NbNaSe₂ (P6₃/mmc) by PBEsol → elastic constant C33 114.4 GPa, elastic constant C44 37.20 GPa, Poisson's ratio (Hill average) 0.240, longitudinal speed of sound in a polycrystal 4.688 km/s, transverse speed of sound in a polycrystal 2.743 km/s, elastic Debye temperature 333.7 K
Zn₃S₂Te (I4̄m2) by LDA → elastic constant C33 108.5 GPa, elastic constant C44 39.89 GPa, Poisson's ratio (Hill average) 0.343, longitudinal speed of sound in a polycrystal 4.909 km/s, transverse speed of sound in a polycrystal 2.403 km/s, elastic Debye temperature 291.1 K
Ta2ZrWC3 (R3m) by PBEsol → elastic constant C33 486.1 GPa, elastic constant C44 93.39 GPa, Poisson's ratio (Hill average) 0.309, longitudinal speed of sound in a polycrystal 5.902 km/s, transverse speed of sound in a polycrystal 3.105 km/s, elastic Debye temperature 447.7 K
HfTa3Nb4 (P4/mmm) by PBEsol → elastic constant C33 237.6 GPa, elastic constant C44 41.31 GPa, Poisson's ratio (Hill average) 0.387, longitudinal speed of sound in a polycrystal 4.316 km/s, transverse speed of sound in a polycrystal 1.853 km/s, elastic Debye temperature 237.9 K
Ba₂AsCl (R3̄m) by LDA → elastic constant C33 35.72 GPa, elastic constant C44 24.24 GPa, Poisson's ratio (Hill average) 0.264, longitudinal speed of sound in a polycrystal 3.477 km/s, transverse speed of sound in a polycrystal 1.969 km/s, elastic Debye temperature 201.9 K
Cu₂LiY₃ (P4/mmm) by PBEsol → elastic constant C33 59.31 GPa, elastic constant C44 33.05 GPa, Drude plasma energy (mean over directions) 3.989 eV, Drude plasma energy (in the basal plane) 4.292 eV, Drude plasma energy (along c) 3.300 eV, resistivity times mean free path, ρλ (mean over directions) 13.87 10⁻¹⁶ Ω m²
SnPbSi (P3m1) by HSE06 → elastic constant C33 85.88 GPa, elastic constant C44 22.58 GPa, Poisson's ratio (Hill average) 0.275, longitudinal speed of sound in a polycrystal 3.545 km/s, transverse speed of sound in a polycrystal 1.975 km/s, elastic Debye temperature 207.5 K
MoWO₆ (R3m) by revPBE0 → elastic constant C33 188.7 GPa, elastic constant C44 14.44 GPa, Poisson's ratio (Hill average) 0.422, longitudinal speed of sound in a polycrystal 5.170 km/s, transverse speed of sound in a polycrystal 1.903 km/s, elastic Debye temperature 265.6 K
CdTi₄C₂P (P6̄m2) by PBEsol → elastic constant C33 262.2 GPa, elastic constant C44 63.57 GPa, Poisson's ratio (Hill average) 0.279, longitudinal speed of sound in a polycrystal 6.722 km/s, transverse speed of sound in a polycrystal 3.721 km/s, elastic Debye temperature 519.4 K
NbTaTiC₃ (P3̄m1) by PBEsol → elastic constant C33 555.4 GPa, elastic constant C44 244.2 GPa, Poisson's ratio (Hill average) 0.208, longitudinal speed of sound in a polycrystal 8.069 km/s, transverse speed of sound in a polycrystal 4.901 km/s, elastic Debye temperature 733.0 K
NbSc₂Si₂ (P4/mbm) by PBEsol → elastic constant C33 157.0 GPa, elastic constant C44 99.90 GPa, Poisson's ratio (Hill average) 0.211, longitudinal speed of sound in a polycrystal 7.274 km/s, transverse speed of sound in a polycrystal 4.400 km/s, elastic Debye temperature 558.6 K
AlZn₃La (I4mm) by HSE06 → elastic constant C33 112.9 GPa, elastic constant C44 53.73 GPa, Poisson's ratio (Hill average) 0.215, longitudinal speed of sound in a polycrystal 4.772 km/s, transverse speed of sound in a polycrystal 2.875 km/s, elastic Debye temperature 347.5 K
AuMgBa₂ (P3m1) by PBEsol → elastic constant C33 24.85 GPa, elastic constant C44 5.73 GPa, Drude plasma energy (mean over directions) 2.612 eV, Drude plasma energy (in the basal plane) 2.680 eV, Drude plasma energy (along c) 2.473 eV, resistivity times mean free path, ρλ (mean over directions) 20.85 10⁻¹⁶ Ω m²
Zn₄NiLu (P6̄m2) by PBEsol → elastic constant C33 217.8 GPa, elastic constant C44 60.25 GPa, Drude plasma energy (mean over directions) 4.820 eV, Drude plasma energy (in the basal plane) 4.483 eV, Drude plasma energy (along c) 5.431 eV, resistivity times mean free path, ρλ (mean over directions) 11.95 10⁻¹⁶ Ω m²
AlRhCa (P6̄2m) by PBEsol → elastic constant C33 121.4 GPa, elastic constant C44 49.06 GPa, Poisson's ratio (Hill average) 0.332, longitudinal speed of sound in a polycrystal 5.194 km/s, transverse speed of sound in a polycrystal 2.603 km/s, elastic Debye temperature 328.1 K
Sn4S2Se5Te (P3m1) by rVV10 → elastic constant C33 31.43 GPa, elastic constant C44 8.33 GPa, Poisson's ratio (Hill average) 0.309
HfTa₂SiC₄ (P3m1) by HSE06 → elastic constant C33 383.2 GPa, elastic constant C44 38.38 GPa, Poisson's ratio (Hill average) 0.346, longitudinal speed of sound in a polycrystal 5.620 km/s, transverse speed of sound in a polycrystal 2.724 km/s, elastic Debye temperature 382.4 K
ZnNi₂IrB (P4/mmm) by HSE06 → elastic constant C33 528.4 GPa, elastic constant C44 77.07 GPa, Poisson's ratio (Hill average) 0.313, longitudinal speed of sound in a polycrystal 5.433 km/s, transverse speed of sound in a polycrystal 2.837 km/s, elastic Debye temperature 416.8 K
BaSc2O2 (I4/mmm) by PBEsol → elastic constant C33 45.71 GPa, elastic constant C44 10.15 GPa, Drude plasma energy (mean over directions) 1.724 eV, Drude plasma energy (in the basal plane) 1.612 eV, Drude plasma energy (along c) 1.928 eV, resistivity times mean free path, ρλ (mean over directions) 42.70 10⁻¹⁶ Ω m²
In₂FeZr₆ (P6̄2m) by PBEsol → elastic constant C33 159.4 GPa, elastic constant C44 39.42 GPa, Poisson's ratio (Hill average) 0.331, longitudinal speed of sound in a polycrystal 4.650 km/s, transverse speed of sound in a polycrystal 2.336 km/s, elastic Debye temperature 283.9 K
CuRu₃V₂ (P4/mmm) by PBEsol → elastic constant C33 385.2 GPa, elastic constant C44 104.1 GPa, Drude plasma energy (mean over directions) 3.973 eV, Drude plasma energy (in the basal plane) 4.152 eV, Drude plasma energy (along c) 3.591 eV, resistivity times mean free path, ρλ (mean over directions) 15.43 10⁻¹⁶ Ω m²
Ni₂PtIrSi₂ (P4mm) by PBEsol → elastic constant C33 414.1 GPa, elastic constant C44 79.86 GPa, Poisson's ratio (Hill average) 0.358, longitudinal speed of sound in a polycrystal 5.314 km/s, transverse speed of sound in a polycrystal 2.502 km/s, elastic Debye temperature 363.0 K
Zn₄Pt₂Ba (I4/mmm) by PBEsol → elastic constant C33 260.7 GPa, elastic constant C44 33.90 GPa, Poisson's ratio (Hill average) 0.331, longitudinal speed of sound in a polycrystal 3.926 km/s, transverse speed of sound in a polycrystal 1.974 km/s, elastic Debye temperature 256.1 K
AlHf₂N MAX phase by PBEsol → elastic constant C33 273.8 GPa, elastic constant C44 130.0 GPa, Poisson's ratio (Hill average) 0.216, longitudinal speed of sound in a polycrystal 5.441 km/s, transverse speed of sound in a polycrystal 3.276 km/s, elastic Debye temperature 433.3 K